DFT results

Mo₃NiPt₂(130) surface in Cmmm, #65 by DFT (r2SCAN) → surface energy 2.70 J m-2
RaRhAl₄(001) surface in Cmcm, #63, another termination by DFT (r2SCAN) (remark: perhaps lowered by a distortion) → surface energy 0.39 J m-2
TiO₂(201̄) surface in Cm, #8 by DFT (r2SCAN) → surface energy 0.42 J m-2; vs observed: TiO2 (rutile, P42/mnm): mean surface energy 2.2 J/m² (surface enthalpy)
Al4Si4C7 in R-3m, (0001) surface by DFT (r2SCAN) → surface energy 1.07 J m-2
LiSb₃O₈(010) surface in P2₁/c, #14 by DFT (r2SCAN) → surface energy 1.48 J m-2
LiScSiO₄(010) surface in Pnma, #62 by DFT (r2SCAN) (remark: may be polar) → surface energy 1.53 J m-2
Hf₉N₈Te₈(001) surface in Pm, #6 by DFT (r2SCAN) → surface energy 0.17 J m-2
MgTiGa₂B₃(0001) surface in P3̄m1, #164 by DFT (r2SCAN) → surface energy 0.41 J m-2